Calculated properties

## Sr2ScGaSe5 (Cmc21)
r²SCAN+rVV10 results
computed E$_g$^dir: 1.72 eV

## cesium magnesium molybdenum fluoride Cs$_2$Mg$_3$MoF$_{12}$ (C2/m)
HSE06 results
computed E$_g$^dir: 2.36 eV

## sodium actinium chromium oxide NaAcCr$_2$O$_8$ (I$\bar{4}$m2)
HSE06 results
computed E$_g$^dir: 3.83 eV
bandgap calculated with spin–orbit coupling (SOC): 3.83 eV
computed smallest direct gap including spin–orbit coupling (SOC): 3.83 eV

## AlMg$_2$BaLiSi$_3$O$_{10}$F$_2$ (P1)
HSE06 results
computed E$_g$^dir: 6.36 eV
bandgap calculated with spin–orbit coupling (SOC): 6.32 eV

## CsMgPO4·6H2O (P63mc)
r²SCAN+rVV10 results
computed E$_g$^dir: 5.57 eV

## AuAsO$_4$ (C2/c)
GW (G₀W₀@r²SCAN) results
computed E$_g$^dir: 4.35 eV
quasiparticle residue at the top of the valence band: 0.75
QP renormalization factor Z$_{CBM}$: 0.77
bandgap calculated with spin–orbit coupling (SOC): 4.32 eV
computed smallest direct gap including spin–orbit coupling (SOC): 4.37 eV

## francium cerium cadmium telluride FrCeCdTe$_3$ (Cmcm)
HSE06 results
computed E$_g$^dir: 2.44 eV

## rubidium terbium actinium selenide Rb$_3$TbAc$_2$Se$_6$ (C2/m)
HSE06 results
remark: 4f levels left out
computed E$_g$^dir: 3.34 eV
bandgap calculated with spin–orbit coupling (SOC): 2.94 eV
computed smallest direct gap including spin–orbit coupling (SOC): 3.25 eV

## Cu$_3$K$_2$P$_4$O$_{12}$F$_4$ (P2$_1$/c)
r²SCAN results
computed E$_g$^dir: 1.42 eV

## cesium indium neptunium chloride CsIn$_2$NpCl$_6$ (R3)
HSE06 results
computed E$_g$^dir: 3.66 eV

## B3S3Br3 (P21/c)
r²SCAN+rVV10 results
computed E$_g$^dir: 3.71 eV

## calcium yttrium silver selenide CaYAgSe$_3$ (Cmcm)
HSE06 results
computed E$_g$^dir: 2.37 eV
bandgap calculated with spin–orbit coupling (SOC): 2.05 eV

## C$_{10}$H$_{12}$Br$_2$O$_4$ (P2$_1$/c)
HSE06 results
computed E$_g$^dir: 3.54 eV
bandgap calculated with spin–orbit coupling (SOC): 3.54 eV

## barium beryllium hydride BaBe$_2$H$_6$ (C2/c)
r²SCAN results
computed E$_g$^dir: 3.04 eV

## Rb$_4$V$_6$O$_{24}$Te$_3$ (R$\bar{3}$c)
HSE06 results
computed E$_g$^dir: 4.03 eV
bandgap calculated with spin–orbit coupling (SOC): 4.03 eV
computed smallest direct gap including spin–orbit coupling (SOC): 4.03 eV

## rubidium sodium neptunium chloride Rb$_2$NaNpCl$_6$ (P2$_1$/c)
HSE06 results
computed E$_g$^dir: 3.82 eV

## OsOCl$_2$ (Immm)
HSE06 results
computed E$_g$^dir: 1.87 eV

## thallium mercury gold sulfide TlHgAuS$_2$ (P2/c)
HSE06 results
computed E$_g$^dir: 1.58 eV
bandgap calculated with spin–orbit coupling (SOC): 0.78 eV
computed smallest direct gap including spin–orbit coupling (SOC): 1.48 eV

## KSr3BiO6 (R-3c)
HSE06 results
computed E$_g$^dir: 3.31 eV
bandgap calculated with spin–orbit coupling (SOC): 3.25 eV
computed smallest direct gap including spin–orbit coupling (SOC): 3.33 eV

## barium strontium plutonium oxide Ba$_3$SrPu$_2$O$_9$ (C2/m)
HSE06 results
computed E$_g$^dir: 2.64 eV

## actinium plutonium oxide Ac$_2$Pu$_2$O$_7$ (Fd$\bar{3}$m)
r²SCAN results
computed E$_g$^dir: 0.98 eV
bandgap calculated with spin–orbit coupling (SOC): 0.73 eV

## Ni$_2$CuCaBa$_2$F$_{14}$ (Cc)
HSE06 results
computed E$_g$^dir: 1.31 eV

## C3H3AgN2O3S (P21/c)
HSE06 results
computed E$_g$^dir: 5.11 eV
bandgap calculated with spin–orbit coupling (SOC): 4.91 eV

## Fr4KLiGa2F12 (R-3m)
r²SCAN results
computed E$_g$^dir: 6.92 eV
bandgap calculated with spin–orbit coupling (SOC): 6.70 eV
computed smallest direct gap including spin–orbit coupling (SOC): 6.72 eV